Calculated properties

We ran r2SCAN on r2SCAN+rVV10 geometries on fluorine-doped 2H-MoTe2 (P63/mmc) at a doping level of 5.4×10²⁰ atoms/cm³ (2.08% Te-site substitution) (bulk, supercell with neutral dopants, fixed undoped r2SCAN+rVV10 lattice, Wyckoff site symmetry m, spin-orbit coupling omitted) (remark: not checked against measurements; another form is close in energy, and other methods may prefer it) and found that its total magnetization per dopant atom is 1 Bohr magnetons, its magnetic moment of the fluorine atom is 0.03 Bohr magnetons and its magnetic moment on the neighbours of F is 1.01 Bohr magnetons.

When Cr on Mg's site in MgO (space group Fm-3m) (net spin 3 μB at charge +1 and 4 μB at charge 0) is calculated with HISS (remark: from an extrapolated curve; such barriers missed their lab check, and real ones can be far lower), the E_b,n (classical, CC diagram, q = +1 before capture) is 0.15 eV.

We ran r2SCAN with HSE06 band edges on an iron atom occupying an aluminum lattice site in InAl3As4 (space group P-43m) (alloy with an ordered atomic arrangement) (remark: this method missed its lab check on levels) and found that its zero-phonon line for electron capture in charge state 0 is 1.09 eV, its relaxation energy for electron capture in charge state 0 is 0.14 eV, its average phonon energy for electron capture in charge state 0 is 28 meV, its lower limit on the Huang–Rhys factor for electron capture by a center of charge 0 is 5.1, its classical energy barrier to non-radiative electron capture by the defect in charge state 0 is 1.58 eV and its PL FWHM (300 K, electron capture, initial charge 0) is 0.21 eV.

We ran ωB97M-V/SMD//B3LYP-D4 on the aqueous oxidation of the Si-As bond of SiH2(OH)-AsH2 (a cluster model of arsenic-doped silicon) by H2O2 with NH3 (3 additional explicit water molecules, 1 M preassociated etchant, stepwise oxidation) (remark: this method missed its lab check) and found that its gas-phase electronic contribution to the activation free energy at 25 °C is 44.2 kJ mol⁻¹, its continuum solvation contribution to ΔG‡ at 25 °C is -52.5 kJ mol⁻¹, its ZPE correction to the activation free energy at 25 °C is 10.5 kJ mol⁻¹, its thermal enthalpy contribution to ΔG‡ at 25 °C is -1.4 kJ mol⁻¹ and its entropy term (-TΔS) of the free energy barrier at 25 °C is 56.9 kJ mol⁻¹.

We ran rev-vdW-DF2//r2SCAN+rVV10 on the reaction O-SiH(NMe2)2* + H2O → O-SiH(NMe2)(OH)* + HNMe2 (co-reactant's ligand exchange; following O-H* + SiH(NMe2)3 → O-SiH(NMe2)2* + HNMe2; the grafted Si is bonded to one O of the surface) on amorphous InGaZnO4 surface with 6.9 OH groups per square nanometer (slab area 1.16 nm² per cell) (remark: not checked against measurements; one patch of a glass that a learned potential made) and found that its adsorption energy E_ads of the reactant (negative = exothermic) is -0.73 eV, its energy of the separated products relative to the separated reactants is -0.42 eV, its net energy change from isolated reactants to isolated products at the most favorable site examined is -0.48 eV, its reaction energy from isolated reactants to adsorbed products (before desorption) is -1.43 eV and its energy required to desorb the gaseous product is 1.01 eV.

When Ga on Sn's site next to Sb on Sn's site in rutile SnO2 (space group P42/mnm) (charge +1, spin 1/2, about Cs symmetry, nucleus: O with 1 Ga at 2.16 Å and 2 Sn at 2.18 to 2.21 Å, with the most spin) is calculated with HSE06, the oxygen-17 hyperfine interaction tensor eigenvalue closest to zero is 78.2 MHz, the intermediate-magnitude principal value of the ¹⁷O hyperfine tensor is 79.0 MHz, the largest-magnitude principal value of the ¹⁷O hyperfine tensor is -316 MHz and the core-polarization contribution to the ¹⁷O isotropic hyperfine coupling constant is 114 MHz.

We ran harmonic transition-state theory on rev-vdW-DF2 on N2H4* dissociation to NH2NH* and H* on the Mo(321) surface at a Cp precoverage of 2.4 nm⁻² (cell cross-section 1.67 nm^2) (remark: this method missed its lab check on clean surfaces' barriers; the layer has a lower arrangement that the search missed) and found that its lg(k_fwd/s⁻¹) at 200 °C is 10.4, its lg(k_fwd/s⁻¹) at 300 °C is 10.8, its lg(k_fwd/s⁻¹) at 400 °C is 11.2 and its log10 of the reverse rate constant in s⁻¹ at 300 °C, per site at unit coverages is 2.1.

We ran rev-vdW-DF2 on an ordered monolayer of the phosphonic acid C11H25O3P (R-PO(OH)2 → RPO3H* + H*, R = undecyl, H* on a surface anion) on bare rutile TiO2(110) (2.61 molecules per nm², 1 per cell) (remark: sensitive to the slab's thickness) and found that its number of gauche defects in the tails is 0 per cell, its average number of molecule–surface bonds is 2 per molecule and its mean d(O_mol–Ti_surf) is 2.04 angstrom.

When an Al atom (in AlCl2; bonded to 2 Cl, and to 3 Co of the surface) of the adsorbed product of the step AlCl3 → AlCl2* + Cl* on bare (0001)-oriented cobalt surface (adsorbed at an areal density of 1.19/nm²) is calculated with PBEsol ΔSCF on r2SCAN+rVV10 geometries (remark: not checked against measurements; the product may have lower forms), the E_B(Al 2p3/2) + Φ(adsorbate-free surface) − E_B(Al 2p3/2 of Al bonded to 3 Cl in gas-phase AlCl3) is -3.89 eV.

When O interstitial in amorphous In-Ga-Zn-O (In:Ga:Zn = 2:1:2) (at a site where it rests at charge 0 as a peroxide ion, with O bonded to Ga at 1.97 Å, In at 2.24 Å, and O bonded to Zn at 1.98 Å, Zn at 2.00 Å, Zn at 2.43 Å, Fermi level at the conduction band minimum, against ½O2) is calculated with DD-PBE0 (remark: a learned potential made the glass; not checked against measurements, and a related check on crystals missed; a single hole may be bound too weakly; one site in one model; includes a lasting rearrangement of the glass), the formation energy in charge state -1 is 0.04 eV.

We ran DD-PBE0 on Cl_O in amorphous Ga-Zn oxide (Ga:Zn = 1:1) (remark: a learned potential made the glass; not checked against measurements; a lower hop is often missed; one hop doesn't show how mobile it is) and found that its std. dev. over sites of the minimum single-hop Cl migration energy, charge state +1 is 0.57 eV.

We ran HSE06 on r2SCAN geometries on an O atom (bonded to 3 In and 1 Ga; 2.70 Å from the defect) at an O vacancy (charge +2; the missing O was bonded to 1 In and 2 Ga; nearest metals Ga at 1.7 Å, Ga at 2.2 Å, In at 2.3 Å, Zn at 3.1 Å and In at 3.3 Å) in amorphous In-Ga-Zn-O (In:Ga:Zn = 2:1:1) (remark: such values missed their lab check; a learned potential made the glass; includes a lasting rearrangement of the glass) and found that its ¹⁷O C_Q is 4.30 MHz.

When stannic sulfide (space group P-3m1) (1T polytype, shearing of (0001) planes in the [1-100] direction, other stresses allowed to relax) is calculated with r2SCAN+rVV10 (remark: the indices depend on the axes' setting, which may be turned 180° about c from the usual one), the ρv² of the slowest elastic wave under 7% shear strain is 0.4 GPa.

When C on O's site next to interstitial H in HfO2 (space group Pca21) (charge +3, at a 3-fold site of O, C1 symmetry, local vibrational mode: the 3rd highest of 5, a bend or wag of H across its bond to C) is calculated with PBEsol at r2SCAN's lattice, the harmonic vibrational wavenumber is 1136 1/cm.

We ran RPBE on r2SCAN+rVV10 geometries on isolated Cd atom on substrate-free 1T-SnS2 single layer with a cross-layer S vacancy pair on nearest-neighbour top and bottom sites (remark: the same calculation in r2SCAN+rVV10 missed its lab check) and found that its depth of the deepest binding site below the free-atom energy (positive if bound) is -0.28 eV, its transition-state energy relative to the isolated atom, for passage through the sheet is 0.97 eV, its energy at the most stable site relative to an adatom on the pristine sheet is -0.33 eV and its E_TS for penetration vs. adatom on the pristine sheet is 0.36 eV.

We ran rev-vdW-DF2 on ML SnSe2 atop polar ML CuInP2Se6 (√3×√3 SnSe2 on the Cu-free side of the 1×1 polar layer, rotated 30°, polar layer strained to match and polarized away from the interface) (remark: not checked against measurements; sensitive to the choice of valence shells) and found that its interlayer binding energy is 17.66 meV/Å^2 and its d_int (distance between the layers' facing atomic planes) is 3.010 angstrom.